First-principles data

crystal & space group & case & functional & remark & work function [eV] & observed \\
\hline
Au3Ag3In2 & P3m1 & (11-20) surface, 5.9 Å film & HSE06 & - & 4.3 & - \\
SrRhGe$_{3}$ & No. 107 & (100) face, film thickness 8.8 Å & HISS & - & 3.8 & - \\
Sc$_{2}$RuAl$_{3}$ & No. 194 & (10$\bar{1}$0) face, film thickness 4.6 Å & r²SCAN & - & 3.5 & - \\
Mg$_{2}$ZnSi & No. 38 & (010) face, film thickness 9.7 Å & r²SCAN & - & 4.2 & - \\
La6C2N & C2/m & (010) surface, 3.6 Å film & PBEsol & - & 2.5 & - \\
Fe3Co2Ni & P3m1 & (11-20) surface, 4.9 Å film & HISS & not the ground state & 4.0 & - \\
Rh$_{2}$Pt$_{7}$ & No. 162 & (10$\bar{1}$0) face, film thickness 8.2 Å & r²SCAN & - & 5.1 & - \\
CrRh$_{2}$ & No. 63 & (010) face, film thickness 13.7 Å & PBEsol & - & 5.1 & - \\
Ti$_{6}$N$_{2}$O & No. 162 & (10$\bar{1}$0) face, film thickness 13.4 Å & r²SCAN+D3(BJ)-ATM & - & 3.1 & - \\
VMo$_{3}$ & - & thin (010)-oriented layer, slab thickness ca. 9 Å, Miller indices {110} in the underlying cubic lattice, Ti substitution at the outermost V positions & PBEsol & - & 4.7 & - \\
RhPtGe$_{2}$ & No. 31 & (010) face, film thickness 5.5 Å & HSE03 & - & 4.8 & - \\
ScV2 & I4/mmm & (100) surface, 7.9 Å film & rev-vdW-DF2 & - & 3.4 & - \\
Y$_{2}$Pt$_{6}$Al & - & thin (001)-oriented layer, approximately 12 Å thick, indexed in the ordered unit cell, with Cu on the outermost Pt sites & HSE06 & - & 4.0 & - \\
Zr$_{6}$C$_{2}$N & No. 136 & (110) face, film thickness 7.7 Å & HSE06 & - & 3.3 & - \\
Pt & Fm-3m & (311) surface, 7.1 Å film & LDA & - & 6.0 & Pt (Fm-3m): work function 5.4 eV (approximate) \\
V$_{3}$W$_{3}$Mo & No. 2 & (100) face, film thickness 9.2 Å & MVS & - & 4.1 & - \\
KCoCl$_{3}$ & - & thin (10$\bar{1}$0)-oriented layer, roughly 12 angstroms thick, using the ordered phase's crystallographic axes & PBEsol & - & 4.7 & - \\
Ni4S & P-421c & (001) surface, 7.5 Å film & PBEsol & - & 4.6 & - \\
PdAg$_{2}$GaF$_{6}$ & No. 2 & (110) face, film thickness 12.9 Å & r²SCAN & doubtful: the cells may differ in a second way, such as a distortion that only some of them made, so their differences needn't come from the stated change & 6.3 & - \\
HfTe$_{2}$ & No. 166 & two-dimensional crystal, 3-layer & r²SCAN+D3(BJ) & - & 4.8 & - \\
Au$_{6}$Cu$_{5}$In & - & thin (001)-oriented layer, slab thickness ca. 13 Å, Miller indices {110} in the underlying cubic lattice, Pt substitution at the outermost Au positions & WC & - & 5.0 & - \\
Sc$_{3}$HfC$_{2}$Sb$_{2}$ & No. 156 & (11$\bar{2}$0) face, film thickness 5.1 Å & r²SCAN & - & 3.8 & - \\
Sc$_{4}$ZrZn & No. 123 & (110) face, film thickness 6.8 Å & vdW-DF-C09 & - & 2.6 & - \\
VSe$_{5}$ & - & Nb replacing vanadium in a sheet, 1 out of 6 & HSE06 & doubtful: this k-mesh is coarse for a metal & 4.5 & - \\
ordered CoGa$_{0.5}$Al$_{0.5}$ & - & thin (110)-oriented layer, about 8 Å thick, with manganese in place of the outermost aluminum & HSEsol & doubtful & 4.8 & - \\
VAu$_{8}$ & No. 139 & (110) face, film thickness 12.3 Å & PBEsol & not the ground state & 5.0 & - \\
ZrCoNiSn & No. 216 & (110) face, film thickness 4.4 Å & PBEsol & - & 3.9 & - \\
Sr$_{3}$IrN$_{3}$ & No. 176 & (0001) face, film thickness 7.9 Å & PBEsol & - & 2.9 & - \\
Zr$_{2}$CoGe & No. 11 & (001) face, film thickness 20.6 Å & PBEsol & - & 3.0 & - \\
Y$_{4}$CN & No. 74 & (110) face, film thickness 7.5 Å & r²SCAN+rVV10+SOC & - & 2.7 & - \\
Sc$_{3}$PtGa$_{2}$Al$_{3}$ & No. 189 & (10$\bar{1}$0) face, film thickness 11.5 Å & HSE12 & - & 3.8 & - \\
AgAl & P4/mmm & (110) surface, 10.1 Å film & SOGGA & - & 4.4 & - \\